Calculated properties

According to rev-vdW-DF2, the band of the Si-N stretch of NH2 bonded to Si (mixed with the motion of the slab's own bonds; 3 modes per cell) at the reacting site before the step N-H* + Hf(NEtMe)4 → N-Hf(NEtMe)3* + HNEtMe on β-Si<sub>3</sub>N<sub>4</sub>(0001) with surface densities of 6.0 nm⁻² for NH<sub>2</sub> and 6.0 nm⁻² for NH (cell area 1.5 nm²) has a mean bond length ⟨r⟩ of the stretching bonds of 1.741 Å. At the B3LYP-D4/C-PCM level, the second transition state in the aqueous cleavage of the Si-Si bond of Si(SiH3)F2-SiH3 (a cluster model of silicon) by two HF (3 further explicit waters, etchant at 1 mol/L, its parts already together, associative path; at this point: Si-Si breaks and 3 H transfers) shows a Si–Si distance to the leaving group of 3.468 Å and a magnitude of the unstable-mode frequency of 79 cm⁻¹. At the ωB97X-D3(BJ) level, the transition state of the gas-phase abstraction Pt(MeCp)(CH3)3 + NH2 → Pt(MeCp)(CH2)(CH3)2 + NH3 (doublet path) shows an abs(ν<sub>imag</sub>) of 1716 cm⁻¹, a q<sub>Hirshfeld</sub> (first reactant fragment) of 0.08 e and a total spin population on the atoms of the first reactant of 0.47. According to DFT-PBEsol, polar o-Hf<sub>0.5</sub>Zr<sub>0.5</sub>O<sub>2</sub> co-doped on the cation sublattice with Gd (12.5%) and Ta (12.5%) (stress-free, one Hf<sub>12</sub>Zr<sub>12</sub>Gd<sub>4</sub>Ta<sub>4</sub>O<sub>64</sub> SQS, homogeneous ferroelectric reversal along the tetragonal-mediated path) (remark: not checked against measurements) has a polarization switching barrier of 36.5 meV per formula unit, an energy of the polarization-reversed state with respect to the starting state, for a fixed dopant arrangement of -4.1 meV per formula unit and a P<sub>s</sub> along c (ΔP/2) of 52.9 μC cm⁻². According to DFT-HSE06, Zr<sub>5</sub>Pb<sub>3</sub>Sn in P6<sub>3</sub>/mcm (structure optimized with r2SCAN) has an a-axis ρ₀λ figure of merit in the constant-mean-free-path approximation of 32.4 ×10⁻¹⁶ Ω m², a resistivity–mean free path product for transport along c, constant-λ approximation of 15.2 ×10⁻¹⁶ Ω m² and a resistivity scaling figure of merit ρλ (constant-λ approximation, from orientation-averaged σ) of 23.6 ×10⁻¹⁶ Ω m². At the DFT-PBEsol level, polar orthorhombic (Pca21) HfO<sub>2</sub> with Ti on 12.5% of the cation sites ((001) layer strained biaxially by +2%, random alloy modelled by a single Hf<sub>28</sub>Ti<sub>4</sub>O<sub>64</sub> SQS, no domain walls, long axis as 1 and polarization direction as 3, fluorite taken as the nonpolar reference) (remark: not checked against measurements) shows a stiffness matrix element C44 of 78 GPa, a stiffness matrix element C55 of 38 GPa and a stiffness matrix element C66 of 93 GPa. At the r2SCAN+rVV10 level, a free-standing (001) film of 6 cation layers cut from polar orthorhombic (Pca21) ZrO2 (polar axis c, with 3 H2O taken up on each face and 1 × (H⁺ taken off on the positive face and H⁺ added on the negative face) per 27 Å² cell) (remark: not checked against measurements) shows a surface energy (mean of both faces, relative to the crystal and free H2O at 0 K) of -0.57 J m⁻², a formation energy relative to monoclinic P21/c bulk and gas-phase H<sub>2</sub>O at 0 K of -123.9 meV per cation and a total energy of the corresponding bulk phase relative to the bulk m-phase (P21/c) of 34.8 meV per cation. At the CCSD(T)//ωB97M-V level, the gas-phase reaction PH2Br → PH + HBr (remark: not checked against measurements; the products need a change of spin) shows a ΔH‡_298K for a single step of 288.6 kJ/mol. At the DD-r2SCAN level, Ge on La's site next to a vacancy of O in hexagonal La2O3 in P-3m1 (in its lowest form at each charge) (remark: not checked against measurements) shows a relaxation volume for q = +1, E<sub>F</sub> at the VBM of 0.1 Å3, an Ω<sub>rel</sub> for q = +1 with E<sub>F</sub> at the conduction-band minimum of 0.6 Å3, a biaxial strain coefficient of the formation energy ((001) plane, tensile strain positive) in charge state +1, Fermi energy at the valence-band maximum of 220 meV/%, a strain sensitivity of the defect formation energy under [100] uniaxial tensile stress, signed minimum over orientations (q = +1, Fermi level at VBM) of 36 meV/% and an upper limit over orientations of the formation energy vs. tensile strain slope, uniaxial stress along [100], charge +1, Fermi energy at the valence band edge of 55 meV/%. At the DFT-r2SCAN level, an O atom (bonded to 3 In; 3.06 Å from the defect) at an O vacancy (charge 0; the missing O was bonded to 4 In; nearest metals In at 1.9 Å, In at 2.0 Å, In at 2.6 Å, In at 2.6 Å and In at 3.6 Å) in a-InGaZnO (In:Ga:Zn = 3:1:1) (remark: such values missed their lab check; a learned potential made the glass) shows a C_Q (e²qQ/h) of ¹⁷O of 5.22 MHz and an EFG asymmetry parameter η of 0.57. At the r2SCAN+rVV10 level, a shorted capacitor of polar (Pca21) Hf0.5Zr0.5O2 (111) between Si-ended CoSi2(111) electrodes (6 cation planes thick, ordered alloy, fluorite-type CoSi2 strained to fit the film, abrupt single-domain model, polarization counted from cubic fluorite, planes counted from the interface that the polarization points away from) (remark: not checked against measurements) shows an average cation charge from Bader analysis in cation layer 1 of 2.59 e, an average cation charge from Bader analysis in cation layer 2 of 2.67 e, an average cation charge from Bader analysis in cation layer 3 of 2.67 e, an average cation charge from Bader analysis in cation layer 4 of 2.67 e, an average cation charge from Bader analysis in cation layer 5 of 2.67 e and an average cation charge from Bader analysis in cation layer 6 of 2.54 e. According to ωB97M-V/C-PCM//B3LYP-D4, the aqueous cleavage of the Ga-P bond of Ga(OH)2(H2O)-PH2 (a cluster model of GaP) by OH⁻ (2 further explicit waters, etchant at 1 mol/L, hydrolysis) (remark: this method missed its lab check; includes the metal's uptake of water; the metal may hold too few waters) has a relative Gibbs energy of the pre-reactive complex (25 °C, separated reactants as zero) of -87.0 kJ/mol, a Gibbs energy at 25 °C of transition state 1 (Ga–O formation with Ga–P scission) with respect to the infinitely separated reactants of 10.3 kJ/mol, a Gibbs energy of the intermediate relative to the separated reactants (with the bond broken and no new group other than water on the metal, 25 °C) of -9.8 kJ/mol, a G<sub>rel</sub> of the 2nd TS (H transfer, 25 °C, reference: reactants at infinite separation) of -10.7 kJ/mol and a relative Gibbs energy of the post-reaction complex (25 °C, separated reactants as zero) of -83.0 kJ/mol. At the r2SCAN+rVV10 level, the reaction Zn-O + H2O → Zn-OH + H-O of one molecule with one Zn-O bond in Zn<sub>2</sub>SiO<sub>4</sub> (amorphous) (at one 2.09 Å bond picked for a low product, with the attacked Zn bonded to 4 O, and the leaving O to 1 Si and 2 Zn at angles of 97° and 137° to the bond) (remark: a learned potential made the glass; rough, as the saddle's unstable mode wasn't resolved; a higher saddle may lie on the way) shows a zero-point energy (ZPE) contribution to the transition state energy, referenced to the isolated molecule and the empty glass of 0.05 eV. According to RPBE//rev-vdW-DF2, the reaction Mo(PhMe)2(g) + 14 H2O(g) → Mo(s) + 14 CO(g) + 22 H2(g) (remark: this method missed its lab check, putting depositions too far uphill) has a reaction energy (electronic) of 20.85 eV, a reaction free energy ΔG(T = 200 °C, p<sub>i</sub> = 1 bar for each gas) of 2.77 eV, a reaction free energy ΔG(T = 300 °C, p<sub>i</sub> = 1 bar for each gas) of -0.02 eV and a reaction free energy ΔG(T = 400 °C, p<sub>i</sub> = 1 bar for each gas) of -2.85 eV. At the scalar-relativistic LDA level, a two-atom system of uncharged B and Hf in free space (lowest potential curve found, separated-atom asymptote set to zero) (remark: not checked against measurements; lacks spin-orbit coupling, which matters here) shows an E<sub>int</sub> at R = 0.7 Å of 181.3 eV, an E<sub>int</sub> at R = 0.8 Å of 106.5 eV, an E<sub>int</sub> at R = 0.9 Å of 62.28 eV, an E<sub>int</sub> at R = 1 Å of 36.31 eV, an E<sub>int</sub> at R = 1.1 Å of 21.20 eV and an E<sub>int</sub> at R = 1.2 Å of 12.09 eV. According to binary-encounter-Bethe (BEB) theory on Hartree-Fock orbitals with an ωB97M-V threshold, gaseous Hf(NH2)4 (name: tetraamidohafnium) (remark: not checked against measurements; Hartree-Fock's electronic state may differ from DFT's) has a peak total electron-impact ionisation cross-section of 15.0 Å² and an electron impact energy at maximum σ<sub>ion</sub> of 76 eV. According to DFT-r2SCAN, a potassium interstitial in zircon-type hafnium silicate (remark: this charge state isn't settled) has a minimum K–O interatomic distance in charge state -1 of 2.20 Å. At the r2SCAN+rVV10 level, a surface Si atom (bonded to 4 Ni and Si, and to B of the adsorbate; 0.1 Å above the adsorbate-free surface's top heavy atom) beside reacted B2H6 (split into B2H5 (on Ni and Si) and H (on Si)) on bare (010) surface of NiSi (space group Pnma, b < a and b < c) (0.89 nm⁻² coverage) (remark: the thin slab distorts; the surface is metastable, as it has a lower form; other products may be lower) shows a distance from Si to its nearest bonded Ni neighbour of 2.28 Å, a d<sub>max</sub>(Si–Ni) of 2.47 Å, a Si-Si bond distance of 2.45 Å and a length of the Si-B bond to the adsorbed species of 1.98 Å. According to PBEsol on r2SCAN+rVV10 geometries, a free-standing (100) film of 6 cation layers cut from non-polar orthorhombic (Pbcn) HfO2 (indexed on a 4.9 × 5.7 × 5.2 Å cell, at -3% biaxial strain, bare) (remark: not checked against measurements; the film left that phase as it relaxed, and what it became depends on the search) has a slab excess energy over the equally strained bulk, divided by the combined area of both faces of 1.442 J m⁻², an E<sub>rel</sub> (ref. bulk m-phase, P21/c, at zero strain) of 584.4 meV per cation and a vacuum-level difference ΔE<sub>vac</sub> between the two sides (absolute value) of 0.00 eV. At the harmonic transition-state theory on rev-vdW-DF2 level, the reaction Ni(dmap)* → Ni(CH3N(CH3)CH2C(CH3)O)* + H* on Si-terminated NiSi2(111) (dmap: 1-dimethylamino-2-propoxide) (remark: this method missed its lab check on barriers; the barrier may be too low, as DFT didn't follow the whole path) shows a log10(k<sub>f</sub>/s⁻¹) at 200 °C of -0.5, a log10(k<sub>f</sub>/s⁻¹) at 300 °C of 1.9, a log10(k<sub>f</sub>/s⁻¹) at 400 °C of 3.6 and a log10 of the reverse rate coefficient in s⁻¹ per surface site at 300 °C, for unit coverages of the reacting species of 6.8. According to DFT-r2SCAN, 4H-SiC (P63mc) with a substitutional Sn concentration of 3.0×10²¹/cm³ (6.25% of Si lattice sites) (neutral impurity under periodic boundary conditions, hexagonal-layer site surrounded by 4 C, site-symmetry group 3m, cell held at the undoped r2SCAN lattice, without spin-orbit coupling) (remark: not checked against measurements; another form is close in energy, and other methods may prefer it) has a cell volume times rms matrix element of the dopant potential between conduction states separated by 1.18 Å⁻¹ and lying 0.00 eV from the band edge of 20 eV Å³. At the scalar-relativistic LDA level, a two-atom system of uncharged Sc and Mo in free space (lowest potential curve found, separated-atom asymptote set to zero) (remark: not checked against measurements) shows an E<sub>int</sub> at R = 2 Å of -3.554 eV. At the DFT-r2SCAN level, polar orthorhombic (Pca21) Hf<sub>0.5</sub>Zr<sub>0.5</sub>O<sub>2</sub> with Al on 6.25% of the cation sites and compensating vacancies on 1.56% of the O sites ((111) layer strained biaxially by 0%, random alloy modelled by a single Hf<sub>15</sub>Zr<sub>15</sub>Al<sub>2</sub>O<sub>63</sub> SQS, no domain walls, long axis as 1 and polarization direction as 3, fluorite taken as the nonpolar reference) (remark: not checked against measurements) shows a piezoelectric tensor component e<sub>33</sub> of -1.21 C m⁻², a piezoelectric tensor component e<sub>31</sub> of -1.83 C m⁻², a piezoelectric tensor component e<sub>32</sub> of -1.58 C m⁻², a piezoelectric tensor component e<sub>15</sub> of -0.29 C m⁻² and a piezoelectric tensor component e<sub>24</sub> of 0.94 C m⁻². At the HSE06 (relaxed in HSE06) + transition-state theory with r2SCAN prefactors level, hydrogen interstitial defect in a-In-Ga-O, In/Ga = 1/2 (simulation cell of 180 atoms, sample ID 4) (remark: a learned potential made the glass; the activation energy is too high, to judge by measurements) shows an activation energy of the defect diffusion coefficient, charge +1, 100–400 °C of 1.49 eV and a log10 of the Arrhenius prefactor of the diffusivity in cm²/s for charge +1 between 100 and 400 °C of -1.8.